Simulation summary

Ba4Zn3Ga5 (P-6m2) by r²SCAN → lightness index L* 71, red–green coordinate a* 14, colour coordinate b* 3, smallest eigenvalue of the plasma frequency tensor 1.36 eV, integrated solar absorptance A_sol of an optically flat surface 46 %, localised surface plasmon Q factor (−ε1/ε2) for 633 nm light 0.57
intermetallic Pr2Cu5Al5 (No. 47) by r²SCAN → lightness index L* 78, red–green coordinate a* 0.00, colour coordinate b* -2, smallest eigenvalue of the plasma frequency tensor 4.42 eV, ωp,mid/ωp,max (principal values) 0.98, integrated solar absorptance A_sol of an optically flat surface 43 %